Calculations on Si2H6* → 2 SiH3* on (CH3)3CN-precovered Mo(110) (1.7 (CH3)3CN/nm²) (1.75 nm² surface supercell) with RPBE//rev-vdW-DF2 (remark: an adsorbed state may be short-lived; only a state on top of the layer, and a chemisorbed one may have been missed; it may split as it lands; the path may rise further; only an estimate, as no saddle converged; further bonds break past the saddle; the reactant is unbound in this method, so this means little) yield an activation barrier from the adsorbed reactant of 1.04 eV.